Simulation summary

According to MACE-MPA-0 (machine-learned potential), the (110) surface plane of rock-salt barium telluride (film thickness 4.9 Å) has a surface energy of 0.40 J/m2.
According to DFT-PBEsol, the (110) surface of RuNiGe2 (P4/mmm) (8.5 Å film) has a density of states within about 0.2 eV of the Fermi level of 0.653 states/eV per atom.
At the optB86b-vdW level, the (11-20) surface of HgZnS2 (R3m) (7.9 Å film) shows an ionization energy of 6.02 eV.
According to DFT-PBEsol, ordered W$_{0.5}$Mo$_{0.5}$ (Imma) has a density of states within about 0.2 eV of the Fermi level of 0.521 states/eV per atom and a mean Fermi velocity of 7.266 10⁵ m/s.
At the DFT-PBE level, the (110) surface plane of YRuBi (F-43m) (film thickness 7.1 Å) shows a density of states within about 0.2 eV of the Fermi level of 1.010 states/eV per atom.
At the DFT-PBE level, Mg$_{2}$Sn$_{5}$GeO$_{8}$ (Pm) (remark: doubtful: it includes the strain energy of another functional's geometry) shows an energy of mixing from MgSn3O4 and MgGe3O4 in the P21/m structure of 5.392 meV/atom.
According to DFT-PBEsol, the (010) surface plane of ordered Sn$_{0.5}$Ge$_{0.25}$Si$_{0.25}$ (Cm) (film thickness 5.5 Å) has a surface energy of 0.41 J/m2.
At the DFT-PBEsol level, Sc3InGa2N6 (Cm) shows a mean electron mass of 0.45 m_e.